AM05+U+SOC run on cubic Nd3SnN (neodymium tin nitride) (space group Pm-3m, no. 221) finished: density of states within about 0.2 eV of the Fermi level = 0.590 states/eV per atom, largest spin moment on one atom = 2.901 μB, largest orbital moment on one atom, in size = 3.088 μB
BEEF-vdW run on rhombohedral MgB (magnesium boride) (space group R-3m, no. 166) finished: density of states within about 0.2 eV of the Fermi level = 0.232 states/eV per atom, mean Fermi velocity = 7.059 10⁵ m/s
HSE03 run on tetragonal intermetallic Ti3PtZn2 (space group P4mm, no. 99) finished: density of states within about 0.2 eV of the Fermi level = 0.412 states/eV per atom
AM05 run on cubic intermetallic HfZrMoCu (space group F-43m, no. 216) finished: density of states within about 0.2 eV of the Fermi level = 0.719 states/eV per atom, mean Fermi velocity = 4.120 10⁵ m/s